Simulation summary

1. atomic H adsorbed on Si-terminated MnP-type RhSi(011) (axes b < a < c) precovered with 4.4 PF3 per nm², 1.58 nm² cell: optB88-vdW//rev-vdW-DF2 (remark: the same calculation in rev-vdW-DF2 missed its lab check on clean surfaces) formation energy E_f with respect to gaseous H₂ -0.29 eV, weakening of adsorption relative to the clean surface (positive if weaker) 0.02 eV
2. cubic ScAl₂ (space group Fd3̄m), suspended 0.46 nm diameter [110]-oriented nanowire, 5 atoms per unit cell, composition Al₃Sc₂, T = 300 K, transport along the wire axis: r2SCAN (remark: not checked against measurements; magnetic here, unlike the bulk, perhaps spuriously; a lower magnetic state may have been missed) ballistic conductance at -0.2 eV relative to the Fermi level 0.689 G₀, ballistic conductance at -0.1 eV relative to the Fermi level 0.0618 G₀, ballistic conductance at +0.1 eV relative to the Fermi level 0.0606 G₀, ballistic conductance at +0.2 eV relative to the Fermi level 0.998 G₀
3. α-quartz SiO2 (space group P3221), Ge on Si's site next to S on O's site, charge +1, spin 1/2, about C1 symmetry, nucleus: O with 1 Si at 1.63 Å and 1 Ge at 1.72 Å, 3.0 Å from the atom with the most spin: DD-PBE0 on HSE06 geometries a_iso(¹⁷O) -5.89 MHz, uniaxial hyperfine constant b of the oxygen-17 nucleus (A∥ = a + 2b) -3.45 MHz, eQV_zz/h at the ¹⁷O nucleus -6.75 MHz, site spin magnetisation (Voronoi-cell integration) 0.018 electrons
4. low-density amorphous InGaZnO₄ (5.53 g/cm³), O atom (neighbours Zn at 1.91 Å (which has 3 O), Ga at 1.93 Å (4 O), Zn at 2.12 Å (4 O), In at 2.26 Å (5 O); 2.48 Å from the defect) at an O vacancy (charge +2; the missing O was bonded to 2 In and 1 Zn; nearest metals In at 2.2 Å, In at 2.4 Å, Zn at 2.6 Å, Zn at 3.7 Å and Zn at 3.7 Å), 1 eV broadening, energies calibrated against the measured ZnO peak: r2SCAN with a full core hole (remark: not checked against measurements; a learned potential made the glass) O K-edge absorption cross section at the 1st of 2 peaks 1.38 Mb, peak absorption cross section at the oxygen K edge (2nd peak out of 2) 0.74 Mb
5. the reaction Ni(CH3C(O)CHC(CH2)O)* → Ni* + CH3C(O)CHC(CH2)O* on Al-terminated Ni2Al3(10-11): harmonic transition-state theory on optB88-vdW//rev-vdW-DF2 (remark: the same calculation in rev-vdW-DF2 missed its lab check on barriers; the saddle is mainly another motion than the bond's breaking) log₁₀ of the forward rate constant k_f (s⁻¹) at 200 °C 5.0, log₁₀ of the forward rate constant k_f (s⁻¹) at 300 °C 6.6, log₁₀ of the forward rate constant k_f (s⁻¹) at 400 °C 7.8, base-10 logarithm of the per-site reverse rate constant in s⁻¹ at 300 °C and unit coverages 0.5
6. w-aluminium nitride, complex of a substitutional beryllium impurity at the aluminum site and a substitutional yttrium impurity at the aluminum site, charge 0, spin 1/2, about C1 symmetry, nucleus: Al with 4 N at 1.84 to 1.94 Å, 1.94 Å from the atom with the most spin: PBEsol on HSE06 geometries (remark: the isotropic part lacks core polarization) ²⁷Al isotropic hyperfine coupling constant -14.0 MHz, ²⁷Al anisotropic hyperfine constant b (A∥ = a + 2b) 0.67 MHz
7. zircon-type hafnium(IV) silicate, substitutional copper impurity at the hafnium site, charge -1, spin 1, about C2v symmetry, nucleus: Si with 4 O at 1.63 Å, 3.39 Å from the atom with the most spin, mean of 2 alike: HSE06 (remark: the isotropic part lacks core polarization) isotropic hyperfine interaction with the ²⁹Si nucleus -1.79 MHz, anisotropic ²⁹Si hyperfine constant b (A∥ = a + 2b) -0.86 MHz
8. vapor-phase ligand metathesis of PtF₆ with SiH₂Cl₂ giving PtClF₅ and SiH₂ClF: ωB97M-V//ωB97X-D3(BJ) (remark: not checked against measurements; a lower saddle may exist; strong spin-orbit coupling is left out) H(TS) − H(separated reactants) at 298 K for triplet step 2 of 2 -72.5 kJ mol⁻¹
9. gas-phase dissociative ionization e⁻ + RhCp(vtms) → RhCp + SiMe3(vinyl)⁺ + 2 e⁻, vtms: vinyltrimethylsilane: r2SCAN-D4//ωB97X-D3(BJ) (remark: not checked against measurements) thermodynamic threshold energy at 0 K 11.30 eV
10. P42/nmc tetragonal ZrO₂ containing 3.12% silicon and 3.12% tin on the metal sites, unstressed, disorder represented by a single Zr₃₀SiSnO₆₄ quasirandom cell: PBEsol (remark: not checked against measurements) tr(ε_∞)/3 5.50
11. polar orthorhombic (Pca21) HfO2 with Ba on 6.25% of the cation sites and compensating vacancies on 3.12% of the O sites, clamped to the polar phase's (111) plane at -2% biaxial strain, in its own lowest orientation, one quasi-random Hf30Ba2O62 cell: LDA (remark: not checked against measurements) energy difference from the polar Pca2_1 film, E − E_film(Pca2_1) 0.0 meV per formula unit
12. nitrogen-doped polar orthorhombic Hf₀.₅Zr₀.₅O₂ (space group Pca2_1), N on 3.12% of anion sites, compensating V_O on 1.56% of O sites, (001) film biaxially strained by 0%, one Hf₁₆Zr₁₆O₆₁N₂ SQS, P reversal in 32 f.u., lowest path found, path unconstrained: HSE06 on r2SCAN+rVV10 geometries (remark: not checked against measurements; the path passes a structure below both polar states) polarization reversal barrier 42.8 meV per formula unit